barium cobalt silver nitride (Ba2CoAgN2) in Pmmm, orthorhombic was studied in PET-OMat-S (machine-learned potential), where its shear modulus (Hill average) equals 30.23 GPa, its Young's modulus (Hill average) equals 79.60 GPa, its highest zone-centre vibration of the computed cell equals 713.1 cm⁻¹, its Poisson's ratio (Hill average) equals 0.317, its longitudinal speed of sound in a polycrystal equals 4.248 km/s and its transverse speed of sound in a polycrystal equals 2.201 km/s.